Simulation summary

DFT (PBEsol) predicts that a sheet of FeSe (+1.5% biaxial strain in its plane) (remark: doubtful) has a lowest optical phonon at the zone centre (negative if imaginary) of 149.1 cm⁻¹.
DFT (PBEsol) predicts that CdHgSSe [R3m] (ε = -1.5% along [0001], all other strain components zero) has a lowest optical phonon at the zone centre (negative if imaginary) of 26.15 cm⁻¹.